Task: estimate the AM05 result for NiPtCo2Cu2 in #123.
Answer: magnetic moment 0.66 μB per atom

Q: What does r²SCAN give for Au4MnCu in P2/m?
A: The density is 15.46 g/cm³, the mean distance to the nearest neighbour is 2.730 Å, the mean distance from Cu to its 12 nearest neighbours is 2.787 Å and the mean distance from Mn to its 12 nearest neighbours is 2.787 Å.

Task: estimate the DFT-LDA result for PbSn2SiO8 in #12.
Answer: calculated smallest direct gap 0.154 eV

Task: estimate the DFT-LDA result for ZrBe5 in #191.
Answer: density of states within about 0.2 eV of the Fermi level 0.289 states/eV per atom

Task: estimate the r²SCAN result for LuCoIrGe2 in I-4m2 (+1.5% biaxial strain in the (001) plane, other dimensions held).
Answer: lowest optical phonon at the zone centre (negative if imaginary) 84.14 cm⁻¹

Task: estimate the PET-MAD-S 1.6 (machine-learned potential) result for Al2ZnW in #119.
Answer: lowest optical phonon at the zone centre (negative if imaginary) 147.8 cm⁻¹

Q: What does GGA-PBEsol give for Al6AuBa in #123?
A: The lowest optical phonon at the zone centre (negative if imaginary) is 70.00 cm⁻¹, the resistivity from phonons at 300 K (in the basal plane) is 13.15 μΩ cm, the resistivity from phonons at 300 K (along c) is 27.75 μΩ cm, the electron-phonon coupling constant λ is 0.272 and the electrons' mean free path at 300 K is 14.29 nm.

Task: estimate the DD-r²SCANH result for TlHGeF6 in #1 (same cell size and shape as TlHSnF6).
Answer: calculated smallest direct gap 9.297 eV